First-principles data

1. rhombohedral LaAuGa<sub>2</sub> in R-3m, No. 166, +1.5% isotropic strain within the (0001) plane: DFT-PBEsol lowest optical phonon at the zone centre (negative if imaginary) 73.49 cm⁻¹
2. ScNi4Pb in Cmmm: MACE-MPA-0 (machine-learned potential) lowest optical phonon at the zone centre (negative if imaginary) -49.16 cm⁻¹